Simulation summary

Q: What does rev-vdW-DF2 give for CC(O)CHCO adsorbed on Rh(100) (remark: this method missed its lab check)?
A: The ΔEf (vs. CH4(g), H2O(g), H2(g)) is 4.94 eV.

Q: What does HISS give for interstitial O in amorphous In-Zn-O with an In/Zn atomic ratio of 1/2 (at a site where it rests at charge 0 as a peroxide ion, with O bonded to Zn at 1.97 Å, Zn at 2.08 Å, and O bonded to In at 2.13 Å, In at 2.23 Å, Zn at 2.42 Å, Fermi level at the conduction band minimum, against ½O2) (remark: a learned potential made the glass; not checked against measurements, and a related check on crystals missed; one site in one model; includes a lasting rearrangement of the glass)?
A: The defect formation energy, q = -2 is -0.97 eV.

Q: What does rev-vdW-DF2 give for Zr(CH3)Cp adsorbed on Al-terminated D023-ZrAl3(110) (remark: this method missed its lab check)?
A: The formation energy with Zr(s), CH4(g) and H2(g) as reference states is 3.81 eV.

Task: estimate the optB88-vdW//rev-vdW-DF2 result for CH2 adsorbed on Ir(111) with a precoverage of 2.9 CH2CHCH2 nm⁻² (1.03 nm² cell) (remark: the same calculation in rev-vdW-DF2 missed its lab check on clean surfaces).
Answer: formation energy relative to CH4(g) and H2(g) 0.72 eV

Task: estimate the r2SCAN meta-GGA result for the F-for-O substitution in amorphous Ga-Zn oxide with 2 Ga to every 1 Zn (at an O site originally bonded to Ga at 1.84 Å, Ga at 1.88 Å, Zn at 1.96 Å, Fermi level at the conduction band minimum, against ½F2 and ½O2) (remark: a learned potential made the glass; not checked against measurements; one site in one model).
Answer: defect formation energy, q = -1 0.62 eV

Q: What does r2SCAN+rVV10//rev-vdW-DF2 give for SiH3SiH2SiH2 on TaSi2(10-12) with Si termination and an Br precoverage of 7.9 per nm² (1.53 nm² cell) (remark: the same calculation in rev-vdW-DF2 missed its lab check on clean surfaces; the surface itself rearranges; the layer rearranges into a higher form than its reference, and a lower one may exist; the layer has a lower arrangement that the search missed; may include a further rebuilding of the surface)?
A: The formation energy relative to SiH4(g) and H2(g) is 0.02 eV.

Q: What does DD-PBE0 give for interstitial F in amorphous In-Zn oxide (In:Zn = 1:5) (at a site where it rests at charge -1 as a fluoride ion, with F bonded to Zn at 2.12 Å, Zn at 2.15 Å, Zn at 2.19 Å, Fermi level at the conduction band minimum, against ½F2) (remark: a learned potential made the glass; not checked against measurements; one site in one model)?
A: The defect formation energy, q = -1 is -3.34 eV.

Q: What does r2SCAN meta-GGA give for a Si vacancy near the Si3N4/Si(111) interface (7.0 Å into the Si from interface 1, at a site bonded to 4 Si, Fermi level at the VBM of Si, against Si) (remark: one site in one model; not checked against measurements)?
A: The formation energy (q = +2) is 4.35 eV, the formation energy (q = +1) is 4.01 eV, the formation energy (q = 0) is 3.81 eV and the formation energy (q = -1) is 4.38 eV.